O-site Cl in amorphous In-Zn mixed oxide ([In]:[Zn] = 2:1) (n-type limit (EF at the CBM), references ½Cl₂ and ½O₂) was studied in HISS (remark: a learned potential made the glass; not checked against measurements; the sites that gave a value needn't be typical; some sites trap no further electrons; some of its traps are shallow in r2SCAN, and may ionise in a larger cell), where its σ(E_f) over sites, q = -1 equals 0.86 eV.

Within HSE06 (relaxed in HSE06), V_O defect in amorphous Ga-Zn oxide, Ga/Zn = 1/1 (EF − E_CBM = 0, Δμ = 0 with respect to ½O₂) (remark: a learned potential made the glass; not checked against measurements) is found to have a σ(E_f) over sites, q = +2 of 0.90 eV and a σ(E_f) over sites, q = 0 of 0.35 eV.

an O vacancy holding two H in amorphous InGaZnO4 of low density (5.24 g/cm³) (Fermi level at the conduction band minimum, against ½O2 and ½H2) was studied in HISS (remark: a learned potential made the glass; not checked against measurements), where its σ(E_f) over sites, q = +2 equals 0.35 eV and its σ(E_f) over sites, q = 0 equals 0.36 eV.

F_O in amorphous In-Ga-Zn-O (In:Ga:Zn = 1:4:1) (n-type limit (EF at the CBM), references ½F₂ and ½O₂) was studied in DD-PBE0 (remark: a learned potential made the glass; not checked against measurements), where its σ(E_f) over sites, q = +1 equals 0.44 eV.

an O vacancy in amorphous In-Ga-Zn oxide (In:Ga:Zn = 1:1:2) (Fermi level at the conduction band minimum, against ½O2) was studied in HSE (remark: a learned potential made the glass; not checked against measurements), where its σ(E_f) over sites, q = +2 equals 0.55 eV.

Within HSE, Cl_O in amorphous In-Ga-Zn-O (In:Ga:Zn = 3:1:1) (n-type limit (EF at the CBM), references ½Cl₂ and ½O₂) (remark: a learned potential made the glass; not checked against measurements; some sites trap no further electrons) is found to have a σ(E_f) over sites, q = +1 of 0.64 eV.

Within r²SCAN, O-site Cl in amorphous In-Ga mixed oxide ([In]:[Ga] = 3:1) (n-type limit (EF at the CBM), references ½Cl₂ and ½O₂) (remark: a learned potential made the glass; not checked against measurements; the sites that gave a value needn't be typical; some sites trap no further electrons; some of its traps are shallow in r2SCAN, and may ionise in a larger cell) is found to have a σ(E_f) over sites, q = -1 of 0.85 eV.

Within r²SCAN, a V_O+2H complex in a-InGaZnO (In:Ga:Zn = 2:3:1) (n-type limit (EF at the CBM), references ½O₂ and ½H₂) (remark: a learned potential made the glass; not checked against measurements) is found to have a σ(E_f) over sites, q = +2 of 0.53 eV and a σ(E_f) over sites, q = 0 of 0.42 eV.

Cl_i in a-Ga₂O₃ (EF − E_CBM = 0, Δμ = 0 with respect to ½Cl₂) was studied in DD-PBE0 (remark: a learned potential made the glass; not checked against measurements), where its σ(E_f) over sites, q = -1 equals 0.30 eV.

chlorine interstitial defect in amorphous In-Ga-Zn oxide of metal composition In:Ga:Zn = 1:3:2 (EF − E_CBM = 0, Δμ = 0 with respect to ½Cl₂) was studied in DD-PBE0 (remark: a learned potential made the glass; not checked against measurements), where its σ(E_f) over sites, q = -1 equals 0.37 eV.

Within r²SCAN, an O vacancy holding two H in amorphous In-Ga oxide (In:Ga = 1:5) (n-type limit (EF at the CBM), references ½O₂ and ½H₂) (remark: a learned potential made the glass; not checked against measurements) is found to have a σ(E_f) over sites, q = +2 of 0.54 eV and a σ(E_f) over sites, q = 0 of 0.21 eV.

Within r²SCAN, O-vacancy defect in a-In-Ga-Zn-O of metal composition In:Ga:Zn = 5:1:3 (atomic) (EF − E_CBM = 0, Δμ = 0 with respect to ½O₂) (remark: a learned potential made the glass; not checked against measurements; some of its traps are shallow in r2SCAN, and may ionise in a larger cell) is found to have a σ(E_f) over sites, q = 0 of 0.36 eV.